- the gas-phase dissociation SnF(OH) → SnF + OH: B2GP-PLYP-D3(BJ)//ωB97X-D3(BJ) (remark: not checked against measurements) bond dissociation energy at 0 K 4.12 eV
- AlMe3 adsorbed on bare α-MoO3(010), coverage 0.77 per nm², reacted: its Al on 2 O, rearranged, and in the adsorbate 1 Al-C bond opened and 1 C-C bond formed: RPBE-D3//r2SCAN+rVV10 (remark: not checked against measurements; electrons probably enter the slab's conduction band, so it's sensitive to the cell and method; counts from the monomer, though the vapour can be largely dimers; other products may be lower) reactive adsorption energy from the gas (negative if exothermic) -2.77 eV
- gas-phase dissociation TiCl4(NMe3) → TiCl3(NMe3) + Cl: PBE0-D3(BJ)//ωB97X-D3(BJ) (remark: not checked against measurements) bond dissociation energy at 0 K 2.97 eV
- amorphous In-Ga-Zn oxide (In:Ga:Zn = 1:3:2), Ga atom (bonded to 4 O; 2.97 Å from the defect) at interstitial H (charge -1; as H on metal; nearest metals Ga at 1.5 Å, Zn at 2.5 Å, In at 2.5 Å, Ga at 3.0 Å and Zn at 3.4 Å): r2SCAN (remark: such values missed their lab check; a learned potential made the glass; usually not the lowest form at this charge) quadrupole coupling C_Q of ⁷¹Ga -19.1 MHz, field-gradient asymmetry η 0.69
- NiCl2(10-14), reaction Ni(NMe3)* + 2 Cl* → Ni vacancy + NiCl2(NMe3)(g) at a top Ni atom (originally bonded to 5 Cl), 1.44 nm² cell: r2SCAN+rVV10 (remark: not checked against measurements) desorption energy of the etch product 3.23 eV
- Ti(0001) with its terrace covered by 5.1 Cl per nm², etch step *TiCl2 + *Cl → TiCl3(g) (the Ti is an adatom, and takes Cl from the terrace), lateral cell area of 1.19 nm²: r2SCAN+rVV10 (remark: not checked against measurements; a higher saddle may lie on the way; r2SCAN+rVV10's magnetism here may be an artefact; the product is barely a minimum) reverse barrier (from the adsorbed products) 0.01 eV
- adsorbed Mo cluster of 4 atoms on fluorinated alpha-Al2O3 (0001) having 15.3 F/nm² in bridging positions, before reaction with the surface: r2SCAN+rVV10 (remark: this method missed its lab check; the flat form isn't level) energy of the heaped or upright form less the flat-lying form -0.03 eV
- 5-layer stack of BN in Ab Ca Ac Ca Ab stacking, sites labeled bottom to top, uppercase for anions and lowercase for cations: HSE06 on r2SCAN+rVV10 geometries (remark: not checked against measurements) valence band maximum relative to the vacuum above (at 0.93 of the way from Γ to K) -6.515 eV, share of the valence band maximum on layer 1 from the bottom 3 %, share of the valence band maximum on layer 2 from the bottom 26 %, share of the valence band maximum on layer 3 from the bottom 42 %, share of the valence band maximum on layer 4 from the bottom 26 %, share of the valence band maximum on layer 5 from the bottom 3 %
- wurtzite Al0.67Sc0.33N doped with Be on 12.5% of cation sites and charge-compensated by vacancies on 4.17% of the N sites, zero pressure, one Al26Sc16Be6N46 SQS, single-domain state: r2SCAN+rVV10 (remark: this method missed its lab check) piezoelectric constant d33 29.1 pm/V, piezoelectric constant d31 -9.8 pm/V, piezoelectric constant d15 -1.6 pm/V, piezoelectric constant d33,f of a clamped film (along c) 15.76 pm/V
- indium arsenide (F-43m), three-layer twin on (111), both interfaces combined, period 53 Å: TASK on r2SCAN geometries (remark: not checked against measurements; a shift away from the gap comes only from the repetition) calculated band gap narrowing -0.006 eV, valence band edge relative to the perfect crystal's 0.006 eV, conduction band edge relative to the perfect crystal's 0.012 eV
- the gas-phase dissociative ionization e⁻ + SnH2Br → SnHBr⁺ + H + 2 e⁻: PBE0-D3(BJ)//ωB97X-D3(BJ) (remark: not checked against measurements) thermochemical threshold energy at 0 K 10.42 eV
- In-Zn-O in the amorphous phase (In:Zn at. ratio 5:1), O atom (bonded to 2 In and 2 Zn; 3.30 Å from the defect) at interstitial H (charge -1; as H on metal; nearest metals In at 1.9 Å, In at 1.9 Å, Zn at 2.8 Å, Zn at 2.9 Å and In at 3.1 Å): HSE06 on r2SCAN geometries (remark: such values missed their lab check; a learned potential made the glass; usually not the lowest form at this charge; includes a lasting rearrangement of the glass) quadrupole coupling C_Q of ¹⁷O -1.88 MHz
- wurtzite ZnO with Be on 50% of the cation sites, stress-free, one quasi-random Zn24Be24O48 cell: r2SCAN (remark: not checked against measurements) static permittivity perpendicular to c (at fixed strain) 9.49, static permittivity along c (at fixed strain) 9.60
- amorphous InGaZnO4, O atom (bonded to 1 In and 3 Zn; 3.44 Å from the defect) at an O vacancy (charge 0; the missing O was bonded to 2 Ga and 1 Zn; nearest metals Ga at 1.3 Å, Zn at 1.9 Å, Ga at 2.5 Å, Ga at 3.1 Å and Zn at 3.4 Å): HSE06 on r2SCAN geometries (remark: such values missed their lab check; a learned potential made the glass) quadrupole coupling C_Q of ¹⁷O -2.92 MHz
- an O vacancy in amorphous In-Ga-Zn oxide (In:Ga:Zn = 4:1:1), 174-atom sample no. 3: HISS (remark: a learned potential made the glass; not checked against measurements) long-range migration barrier from the deepest site (charge +2) 1.02 eV
- surface reaction NH* + O* → OH* + N* on the Si-terminated CoSi2(111) surface: RPBE//rev-vdW-DF2 activation barrier from the separately adsorbed reactants 0.59 eV